Simulation summary

compound	space group	system	theory	remark	result	experiment
Nb6WIr intermetallic	No. 38	niobium-site tin (site 2 of 4), 4.17% Sn-doped	v2-sregTM	-	DOS near E_F (about ±0.4 eV) 0.688 states/eV per atom	-
scandium indium chromium fluoride (ScInCrF6)	No. 5	(1 0 0) surface, 11.6 Å thick film	HSE06	-	surface energy per unit area 0.29 J m-2	-
GaAl2N3	P31m	(10-10) surface, 14.1 Å film	sX-LDA	-	IP 6.59 eV	-
Ti2TaRh3 intermetallic	No. 123	-	r²SCAN	-	lattice parameter a 2.926 Å; c 10.54 Å; crystal density 10.78 g/cc; average distance from each atom to its closest neighbor 2.675 Å; shortest interatomic contact 2.634 Å	-
thorium nitride (Th3N4)	No. 166	neutral nitrogen interstitial, periodic cell with 28 atoms	r²SCAN	-	largest displacement of a host atom 0.273 Å	-
stannite Cu2ZnGeSe4	No. 121	germanium-site cobalt, 1 out of 4	HSE06	doubtful: the moment doesn't fit the electron count, so bands are partly filled on this k-mesh	calculated width of the largest electronic gap close to E_F 0.649 eV; calculated energy gap between occupied and unoccupied states 0.000 eV; net spin magnetisation per cell 2.75 μB; max. atomic spin moment m_s 2.411 μB	undoped Cu2ZnGeSe4 (tetragonal): band gap 1.63 eV
cadmium mercury sulfide (CdHgS2)	No. 26	-	r²SCAN	-	calculated energy band gap 0.70 eV	-
PuOF	P4/nmm	(100) surface, 7.8 Å film	PBEsol	-	net spin moment 1.67 Bohr magnetons per atom	-
potassium silver fluoride (K3AgF4)	No. 194	-	PBEsol	doubtful: the cell and its end members may not have kept one structure	formation energy referenced to the P63/mmc phases of AgF and KF 34.08 meV/atom	-
Hg2MgZn3SSe5	No. 8	-	HSE06	-	formation enthalpy -0.76 eV atom⁻¹	-
silver tungsten selenide (Ag2WSe4)	No. 121	two-dimensional (2D) nanosheet, 2-layer slab	vdW-DF3-opt1	-	calculated energy band gap 1.05 eV	-
K2N2F	P-1	C substituting for N, 1 in 14	r²SCAN	-	ΔE_sub -0.44 eV	-
LaPtAs	P63/mmc	Zn substituting for As, 1 in 12	r²SCAN	-	ΔE_sub 1.87 eV	-
scandium zinc oxide (Sc3ZnO)	No. 221	neutral scandium-site vacancy, 40-atom supercell, referenced to the pure elements	r²SCAN	-	formation energy 1.56 eV	-
Ti3Ag intermetallic	No. 129	-	SCAN+rVV10	doubtful: it includes the strain energy of another functional's geometry	formation enthalpy -0.01 eV atom⁻¹	-
TiRuRhAl intermetallic	No. 216	aluminum-site silicon, 1 out of 8	vdW-DF-cx	doubtful: it includes the strain energy of another functional's geometry	ΔE_sub 0.26 eV	-
CdHg2SeTe2	No. 5	mercury-site gallium (next to 2 Se and 2 Te), 1 out of 10	r²SCAN	-	calculated energy gap between occupied and unoccupied states 0.000 eV	-
CoNi2Ir	P4/mmm	-	LDA	-	net spin moment 0.80 Bohr magnetons per atom	-
Zr3Al2	P42/mnm	(100) surface, 11.4 Å film	PBEsol	-	DOS near E_F (about ±0.2 eV) 1.205 states/eV per atom	-
magnesium zinc oxide (Mg2ZnO3)	No. 65	(0 1 0) surface, 6.4 Å thick film	r2SCAN+rVV10	-	calculated energy band gap 1.94 eV	-
SrH2S2	P-3m1	neutral S vacancy, 45-atom cell, from the pure elements	PET-OMat-S+D3(BJ) (machine-learned potential)	-	formation energy 2.31 eV	-
HfTaSe2Te2	No. 10	two-dimensional (2D) nanosheet, 3-layer slab	optB88-vdW	-	E_vac − E_F 4.75 eV	-
Sc6SiS5	No. 12	-	PBEsol	-	minimum optical phonon frequency ω_min at the Γ point (imaginary modes negative) 140.3 cm-1	-
MnFeNi14	P4/mmm	neutral Mn-on-Ni antisite (site 2 of 5), 32-atom cell	r²SCAN	-	average outward relaxation of the first-neighbor shell around the defect 0.028 Å; largest displacement of a host atom 0.034 Å	-